NaTi4SiN3 (space group Cmcm), (010) surface by r²SCAN → work function 1.83 eV
(001) La2BC surface (space group C2/m) by r²SCAN → work function 3.03 eV
(010) NbHf2C2 surface (space group C2/c) by r²SCAN → work function 2.71 eV
(100) fcc Ac surface by r²SCAN → work function 2.58 eV
(010) BeLa2B7 surface (space group Pmc2_1) by r²SCAN → work function 2.65 eV
(001) KB2C4N surface (space group P-1) by r²SCAN+rVV10 → work function 2.30 eV
(211) V3NbC2 surface (space group Imma) by r²SCAN → work function 3.45 eV
LaCo2Al9 (space group P6/mmm), (11-20) surface, no spin by GGA-PBEsol → work function 4.16 eV
(11-20) Ni18Ge7Si2 surface (space group R3m), treated as non-magnetic by r²SCAN → work function 4.84 eV
LiIrAsP (space group P63mc), (10-10) surface by r²SCAN → work function 3.84 eV
LiTaAl2 (space group P4/mmm), (111) surface by r²SCAN → work function 4.26 eV
Ni2GaSi3 (space group C2221), (110) surface, no spin by r²SCAN → work function 4.80 eV
(310) Ta4MgC5 surface (space group I4/m) by r²SCAN → work function 3.75 eV
(110) Al2Ta2GeSi surface (space group Amm2) by r²SCAN → work function 4.30 eV
Ge9Sb2 (space group Pmma), (001) surface by r²SCAN → work function 4.35 eV
(100) Al16Fe7Ti6 surface (space group Fm-3m) by r²SCAN → work function 4.28 eV
KAu3Ga4 (space group P4/mmm), (102) surface by r²SCAN → work function 3.74 eV
Pd5Sb3 (space group C2/c), (33-1) surface by r²SCAN → work function 4.70 eV
(100) Cu2AgSe2 surface (space group P-42_1m) by r²SCAN → work function 5.18 eV
MnCo5Ga6 (space group Immm), (112) surface by r²SCAN → work function 4.39 eV
(101) WV2S4 surface (space group P-1) by r²SCAN → work function 4.78 eV
(001) MgBaSi surface (space group P4/nmm) by GGA-PBEsol → work function 1.74 eV
(100) Pt5SrGe2 surface (space group Immm) by r²SCAN → work function 4.28 eV
WN (space group P63/mmc), (10-10) surface by r²SCAN → work function 4.90 eV [observed: WN (phase not stated): work function = 5 eV]
(10-1) NbAs2 surface (space group C2/m) by r²SCAN → work function 5.11 eV
LaAgSb2 (space group P4/nmm), (101) surface by r²SCAN+rVV10 → work function 4.51 eV
(001) RuSc3C4 surface (space group Immm) by GGA-PBEsol → work function 2.22 eV
(110) Ag3Ba4Si20 surface (space group P-43n) by r²SCAN → work function 3.82 eV
(01-14) Ti5Pt2N4 surface (space group P-3m1) by DFT-LDA → work function 3.84 eV
(100) GaIr surface (space group P2_13) by r²SCAN → work function 4.89 eV
(20-21) CuCa2Si3 surface (space group P6/mmm) by r²SCAN → work function 3.72 eV
(010) PtY4S2 surface (space group Cmcm) by r²SCAN → work function 3.07 eV